Calculated properties

an M-phase (P21/c) Hf0.5Zr0.5O2 (010) film with 6 layers of metal ions and vacuum on both sides (ordering: alternating Hf/Zr planes, added O (as peroxide): 1 per face per cell, cell area: 27 Å²) was studied in HSE06 on r2SCAN+rVV10 geometries (remark: not checked against measurements; the k-mesh can miss a band edge), where its electron affinity measured from the bulk E_C to the mean of the two surface vacuum levels equals 3.54 eV. Within HSE06 on r2SCAN+rVV10 geometries, a free-standing (010) film of 4 cation layers cut from antipolar orthorhombic (Pbca) HfO2 (indexed on a 10.0 × 5.2 × 5.0 Å cell, bare) (remark: not checked against measurements; it may have no barrier to the lower form; only metastable; the k-mesh can miss a band edge) is found to have an electron affinity measured from the bulk E_C to the mean of the two surface vacuum levels of 3.95 eV. Within one-shot HSE06 on r2SCAN+rVV10 orbitals and geometries, a Pca2_1 ZrO2 (111) slab in vacuum (5 cation layers) (polar direction c, strained -1.5% along both in-plane directions, compensating ions added per 44 Å² cell: 1 OH⁻ on the positive side, 1 H⁺ on the negative side) (remark: not checked against measurements; sensitive to the arrangement of H; the k-mesh can miss a band edge) is found to have a depth of the bulk conduction band minimum below the vacuum level of the positive polar face of 1.91 eV and an electron affinity of the P− face measured from the bulk E_C of 1.69 eV. an unsupported orthorhombic TiO2(001) film (α-PbO2 type, Pbcn, 7 cation layers) (Miller indices referred to a 4.5 × 5.5 × 4.9 Å cell, clean surface) was studied in one-shot HSE06 on r2SCAN+rVV10 orbitals and geometries (remark: not checked against measurements; one-shot gaps come out too wide in this compound; the k-mesh can miss a band edge), where its mean electron affinity of the two faces equals 3.45 eV and its calculated E_g (counting any surface states) equals 4.50 eV. Within r2SCAN+rVV10, a (100)-cut slab of B1-MgO (Fm-3m) with 8 cationic layers and vacuum on both sides (+2% equibiaxial strain, adsorbate-free) (remark: not checked against measurements; the k-mesh can miss a band edge) is found to have an electron affinity measured from the bulk E_C to the mean of the two surface vacuum levels of 0.03 eV.